Calculated properties

At the ωB97M-V/SMD//B3LYP-D4 level, the third transition state for Si–O bond cleavage in Si(OH)F2-OSiH3 (SiO2 cluster model) by HF in water (6 further explicit waters, etchant at 1 mol/L, associative path; at this point: Si-O breaks) shows a bond order (Wiberg) of the Si–O linkage to the departing fragment of 0.12, an IAO charge on the central Si atom of 2.08 e and an intrinsic atomic orbital (IAO) charge of the departing oxygen of -0.90 e.

At the ωB97M-V/SMD//B3LYP-D4 level, the intermediate in the aqueous cleavage of the Si-O bond of Si(C6H5)(OH)2-OSiH3 (a cluster model of a low-k film or a silane's monolayer) by acid hydrolysis with H3O⁺ (3 further explicit waters, etchant at 1 mol/L, associative path; at this point: adduct) shows a bond order (Wiberg) of the Si–O linkage to the departing fragment of 0.42, an IAO charge on the central Si atom of 1.78 e and an intrinsic atomic orbital (IAO) charge of the departing oxygen of -0.86 e.

At the ωB97M-V/SMD//B3LYP-D4 level, the second transition state in the aqueous cleavage of the Si-O bond of Si(OH)3-OB(OH)3⁻ (a cluster model of borosilicate glass) by F⁻ with NH4⁺ (3 further explicit waters, etchant at 1 mol/L, its parts already together, associative path; at this point: H transfer) shows a bond order (Wiberg) of the Si–O linkage to the departing fragment of 0.49, an IAO charge on the central Si atom of 1.90 e and an intrinsic atomic orbital (IAO) charge of the departing oxygen of -0.80 e.

According to ωB97M-V/SMD//B3LYP-D4, the first intermediate on the reaction path for Si–O cleavage by OH⁻(aq) in SiO2 modeled as the SiF3-OSiH3 cluster (6 further explicit waters, etchant at 1 mol/L, associative path; at this point: adduct) has a bond order (Wiberg) of the Si–O linkage to the departing fragment of 0.65, an IAO charge on the central Si atom of 1.99 e and an intrinsic atomic orbital (IAO) charge of the departing oxygen of -1.01 e.